HSE06 predicts that the (100) surface of tetragonal BaZnTiSe4 (barium zinc titanium selenide) (No. 125) (8.1 Å film) has an electron affinity χ of 3.67 eV.

r2SCAN+rVV10 gives the (010) surface of Rb2NaMnO4 (P21/m) (5.9 Å film) (remark: doubtful: it includes the strain energy of another functional's geometry) a surface energy σ of 0.44 J/m².

r²SCAN predicts that the (11-20) surface of rhombohedral ZnReF6 (zinc rhenium fluoride) (No. 148) (10.3 Å film) has a magnetization M of 0.38 μ_B/atom.

PBEsol gives trigonal Fe-Mn-Co-Ni compound FeMnCo2Ni8 (No. 162) a calculated bandgap of 0.00 eV.

optB88-vdW gives tetragonal Ta-Ru-Al compound Ta2Ru3Al(110) (No. 123) (8.8 Å film) (remark: doubtful: it includes the strain energy of another functional's geometry) a surface energy σ of 2.31 J/m².

PBEsol predicts that cubic Li-Ta-Ir-Al compound LiTaIrAl (No. 216) has a bulk modulus of 190 GPa.

HSE06 gives monoclinic O1 S2 Yb2(010) (No. 14) (6.7 Å film) (remark: doubtful: it includes the strain energy of another functional's geometry) a surface energy σ of 1.15 J/m².

r²SCAN predicts that a Tl_In center in tetragonal ordered In0.5Ga0.5Sn (No. 123) (1 in 8) (remark: doubtful: the cells may differ in a second way, such as a distortion that only some of them made, so their differences needn't come from the stated change) has a unit-cell parameter a of 3.286 angstrom, a unit cell dimension c of 9.276 angstrom, an average distance from the impurity site to the 14 nearest atoms of 3.632 angstrom and a relative variation of the volume per atom of 0.242 %.

PBEsol predicts that a neutral V vacancy in Hf2NbVN4 (Cm) (32-atom cell, from the pure elements) has a formation enthalpy of 1.16 eV.

r2SCAN+D4 gives an As_Se center in hexagonal KCuSe (potassium copper selenide) (No. 194) (1 in 8) (remark: doubtful) a total magnetization of the cell of 0.126 Bohr magnetons and a largest local magnetic moment (spin contribution) of 0.044 Bohr magnetons.

PBEsol gives a Si_Al center (next to 8 Ag and 4 Al) in tetragonal Ag-Al compound Ag5Al3 (No. 115) (1 in 12) an electronic density of states near the Fermi level (within about 0.4 eV) of 0.285 states/eV per atom.

r2SCAN+SOC gives a neutral vanadium antisite on the Ir site in tetragonal Ti-V-Ir compound TiV2Ir (No. 131) (32-atom cell) an electronic density of states near the Fermi level (within about 0.4 eV) of 0.860 states/eV per atom.

LDA gives PNO (P32) a calculated largest eigenvalue gap in the neighborhood of the Fermi level of 5.355 eV and a calculated energy separation between the highest filled and lowest empty states of 5.355 eV.

LDA gives a 2D sheet of Cl1 H1 Lu1 a work function φ of 3.54 eV.

TM predicts that tetragonal Sr-Mg-Ag compound SrMgAg(100) (No. 129) (11.3 Å film) has a work function φ of 3.10 eV.

r²SCAN predicts that monoclinic Sc-Pt-Ga-Al compound Sc2Pt2Ga3Al(010) (No. 8) (10.5 Å film) has a work function φ of 4.45 eV.

PET-OMat-S (machine-learned potential) gives the (11-20) surface of hexagonal Zr4RuAlC2 (zirconium ruthenium aluminum carbide) (No. 187) (8.1 Å film) a surface energy σ of 1.68 J/m².

MS1 predicts that the (110) surface of tetragonal Cs3Au2Br (cesium gold bromide) (No. 123) (8.9 Å film) has an E_vac − E_VBM of 4.16 eV.

HSE06 predicts that orthorhombic Br2 Cl2 Cu1 Rb2(001) (No. 64) (10.7 Å film) has a largest local magnetic moment (spin contribution) of 0.589 Bohr magnetons.

PET-OMat-S (machine-learned potential) predicts that Ge substituting for Ga in TlSe-type InGaTe2 (I4/mcm) (1 in 8) has a ΔE_sub of 0.84 eV.

MVS gives a sheet of Zr3TiSe2Te6 (P2/m) (2 layers) an electronic density of states near the Fermi level (within about 0.2 eV) of 0.200 states/eV per atom.

PET-OMat-S (machine-learned potential) gives the (100) surface of tetragonal TiNbGe (titanium niobium germanide) (No. 129) (10.8 Å film) a surface energy σ of 2.00 J/m².

r²SCAN predicts that the (10-10) surface of trigonal MgY2S3 (magnesium yttrium sulfide) (No. 164) (9.8 Å film) has a work function φ of 3.65 eV.

HSE06 predicts that the (110) surface of Co2ZnGe (P4/mmm) (8.0 Å film) has a work function φ of 4.69 eV.

HSE06 gives a V_In⁰ center (site 4 of 5) in monoclinic In5AlAs6 (indium aluminum arsenide) (No. 6) (24-atom cell) a calculated largest eigenvalue gap in the neighborhood of the Fermi level of 0.629 eV and a calculated energy separation between the highest filled and lowest empty states of 0.000 eV.

optB86b-vdW gives Nb4AlGeC2 (P-6m2) an electronic density of states near the Fermi level (within about 0.4 eV) of 0.430 states/eV per atom.

PBEsol predicts that a Sb_Ge center (9-fold site) in orthorhombic Zr5Ge3 (zirconium germanide) (No. 69) (1 in 12) has a ΔE_sub of 0.59 eV.

PBEsol predicts that orthorhombic Ni-Mn-Pd compound NiMn6Pd (No. 25) (remark: doubtful) has a volume of 11.0 Å³/atom.

HSE06 gives the (001) surface of MoCoGe (Pnma) (13.9 Å film) a work function φ of 4.44 eV.

MS-B86bl predicts that Al substituting for Sn (next to 3 Si and 1 Sn) in Sn5Ge7Si4 (P3m1) (1 in 15) (remark: doubtful) has a total magnetization of the cell of 0.333 Bohr magnetons and a largest local magnetic moment (spin contribution) of 0.034 Bohr magnetons.

WC gives a Sb_P center (next to 4 Cu and 3 Zr) in triclinic Zr2Cu2P3 (zirconium copper phosphide) (No. 2) (1 in 12) an electronic density of states near the Fermi level (within about 0.4 eV) of 0.377 states/eV per atom.

PBEsol gives a V_Al⁰ center (site 1 of 3) in tetragonal Sr2Zn3Al4Si (strontium zinc aluminum silicide) (No. 115) (30-atom cell) an electronic density of states near the Fermi level (within about 0.4 eV) of 0.375 states/eV per atom.